According to RPBE on r2SCAN+rVV10 geometries, lone W adatom on a suspended h-BN sheet, one layer thick, with a tetravacancy of one N and its three neighbours, its 6 edge atoms replaced by O (remark: the same calculation in r2SCAN+rVV10 missed its lab check) has a binding energy at the most stable site, relative to the free atom (positive = bound) of -0.18 eV, a relative energy of the permeation transition state (reference: isolated atom) of 1.85 eV, an energy change from an adatom on the pristine sheet to the most stable site of 0.07 eV and an energy at the through-sheet saddle point with respect to an adatom on the defect-free sheet of 1.74 eV. According to HSE06+rVV10 on r2SCAN+rVV10 geometries, one Pt atom on freestanding graphene with a single C vacancy surrounded by 3 substitutional N atoms in place of its rim atoms (remark: the same calculation in r2SCAN+rVV10 missed its lab check) has a binding energy at the most stable site, relative to the free atom (positive = bound) of 2.98 eV, a relative energy of the permeation transition state (reference: isolated atom) of -0.70 eV, an energy change from an adatom on the pristine sheet to the most stable site of -1.39 eV and an energy at the through-sheet saddle point with respect to an adatom on the defect-free sheet of 0.90 eV.